Simulation summary

[DFT (LDA)] Cu₃Y₃CdMg₂ (Amm2) (remark: doubtful: it includes the strain energy of another functional's geometry): mixing enthalpy with respect to P6̄2m MgYCu and P6̄2m CdYCu = -7.812 meV/atom